HSE06 run on orthorhombic HfCaO3 finished: calculated energy band gap = 6.15 eV